r²SCAN predicts that a Ge DB (O_3 back-bonds) with added H near the GeO2/Ge(110) interface (2.0 Å into the amorphous GeO2 from interface 2) (remark: one site in one model; this method missed its lab check) has an equilibrium Ge-H bond length, charge state 0 of 1.505 Å, a harmonic Ge–H stretching wavenumber in charge state 0 of 2255 cm-1, an anharmonic Ge-H stretch wavenumber, charge state 0 of 2190 cm-1, a harmonic Ge–deuterium stretch wavenumber, q = 0 of 1606 cm-1 and an anharmonic fundamental Ge–²H stretch wavenumber, charge state 0 of 1573 cm-1.